First-principles data

According to PBE0-D3(BJ)//ωB97X-D3(BJ), the reactant-complex minimum on the gas-phase potential energy surface for the silylation CuI + SiHCl3 → Cu(SiCl3) + HI (spin multiplicity 1) (remark: not checked against measurements) has an enthalpy relative to the separated reactants at 298 K of -71.5 kJ/mol. At the ωB97M-V//ωB97X-D3(BJ) level, the reactant complex of the gas-phase oxidative addition NbCp(CO)3 + CH3CH2I → Nb(C2H5)CpI(CO)3 (singlet) (remark: not checked against measurements) shows an enthalpy relative to the separated reactants at 298 K of -96.7 kJ/mol. At the PBE0-D3(BJ)//ωB97X-D3(BJ) level, an intermediate formed when Ga(C2H5)2(CH3) undergoes gas-phase ligand exchange with Al(CH3)3 to yield Ga(C2H5)(CH3)2 and Al(C2H5)(CH3)2 (singlet state, old and new bonds both present) (remark: not checked against measurements) shows an enthalpy relative to the separated reactants at 298 K of -66.4 kJ/mol. At the PW6B95-D3(BJ)//ωB97X-D3(BJ) level, the exit-channel complex of the gas-phase ZrF4 + SiH2Cl2 → Zr(SiHCl2)F3 + HF silylation (spin multiplicity 1) (remark: not checked against measurements) shows an enthalpy relative to the separated reactants at 298 K of 156.8 kJ/mol. According to ωB97M-V//ωB97X-D3(BJ), the gas-phase CuI···Al(CH3)2Cl adduct formed prior to ligand exchange to CuCl and Al(CH3)2I (spin multiplicity 1) (remark: not checked against measurements) has an enthalpy relative to the separated reactants at 298 K of -117.9 kJ/mol. According to ωB97M-V//ωB97X-D3(BJ), the pre-reaction complex of the gas-phase protolysis TaH2F3 + H2 → TaH3F2 + HF (spin multiplicity 1) (remark: not checked against measurements) has an enthalpy relative to the separated reactants at 298 K of -22.0 kJ/mol. According to r2SCAN-D4//ωB97X-D3(BJ), the reactant complex of the gas-phase ligand exchange Nb((CH3)3CN)(N(CH3)2)3 + Al(CH3)2Cl → Nb((CH3)3CN)(N(CH3)2)2Cl + Al(N(CH3)2)(CH3)2 (spin multiplicity 1) (remark: not checked against measurements) has an enthalpy relative to the separated reactants at 298 K of -148.3 kJ/mol. According to ωB97M-V//ωB97X-D3(BJ), the entrance-channel complex of gas-phase protonolysis, MoO2I2 + (CH3)3CNH2 → MoO2((CH3)3CNH)I + HI (spin multiplicity 1) (remark: not checked against measurements) has an enthalpy relative to the separated reactants at 298 K of -78.6 kJ/mol.